formula  space group  system  method  remark  electron affinity (EA) [eV]  expt.
Sn$_2$SSe  Pmc2$_1$  two-dimensional structure, thickness of 2 layers  rev-vdW-DF2  doubtful  3.7  -
InSe  -  sheet  PBE0@PBE  -  3.7  -
In$_4$Se$_3$S  Pm  two-dimensional structure, 1L nanosheet  r²SCAN+rVV10  doubtful  4.2  -
sinoite (Si$_2$N$_2$O)  -  (1 1 0)-oriented surface, slab thickness = 9.4 Å  PBE+D2  -  3.1  -
WMoSe$_4$  C2/m  two-dimensional structure, thickness of 2 layers  PBE+D3(BJ)  -  3.8  -
GeSiO$_4$(1 0 0) surface  Cmmm  slab thickness = 9.2 Å  DFT (PBE)  -  5.4  -
SnGe$_3$I$_8$  R$\bar{3}$m  two-dimensional structure, thickness of 3 layers  r²SCAN+rVV10  -  3.8  -
LiInS$_2$  -  slab model of the (11$\bar{2}$0) surface, around 8 Å in thickness, indices relative to the ordered structure's axes, outermost S exchanged for Te  DFT (r2SCAN)  -  3.8  -
Ag$_4$BrClI$_2$  I4mm  two-dimensional structure, thickness of 2 layers  PBE0@PBE  doubtful  4.4  -
zinc-blende SnGe(1 1 0) surface  -  H-terminated 4.3 Å slab  DFT-LDA  -  3.6  -
BaSrO$_2$  -  slab model of the (11$\bar{2}$0) surface, t$_{film}$ ≈ 8 Å, surface ∥ parent {110}_cubic, outermost Ba → Mg  DFT (PBE)  -  2.1  -
LuTlAsCl  R3m  two-dimensional structure, thickness of 2 layers  HSE06@PBE  doubtful  3.5  -
BiSbTe3  R3m  sheet, 3 layers  PBE0@PBE  doubtful  4.0  -
GaAl$_4$As$_5$(1 0 0) surface  Imm2  slab thickness = 4.1 Å  DFT (PBE)  -  3.6  -
α-GeTe(11$\bar{2}$0) surface  R3m  slab thickness = 12.5 Å  revPBE  -  3.8  GeTe (R3m): electron affinity = 4.2 eV (2e+20 carriers per cm³, from Al-Al2O3-GeTe junction, tunnelling)
Ge$_2$Si$_3$(1 1 0) surface  C2/m  H-terminated 7.7 Å slab  PBE0@PBE  -  2.8  -
CdTeMoO$_6$  P$\bar{4}$2$_1$m  two-dimensional structure, 1L nanosheet  r²SCAN+rVV10  -  4.8  -
B$_2$AlN$_3$(1 0 0) surface  I$\bar{4}$m2  slab thickness = 6.8 Å  DFT (PBE)  -  3.9  -
InSbSe$_2$Te  -  two-dimensional structure  PBE+D3  doubtful  4.4  -
SiGe  P3m1  (11-20) surface, 5.9 Å film, hydrogen-capped  hybrid DFT (HSE06)  -  3.0  -
4H-CdI2  P63mc  sheet, 1 layer  PBE+D3(BJ)  -  3.8  -
Mg$_2$AsI(11$\bar{2}$0) surface  R3m  slab thickness = 11.0 Å  DFT (PBE)  -  3.7  -
ScSbSeTe$_2$  -  two-dimensional structure  WC  doubtful  4.9  -
In$_3$AsSb$_2$(0 1 0) surface  Imm2  slab thickness = 13.5 Å  hybrid DFT (HSE06)  -  4.0  -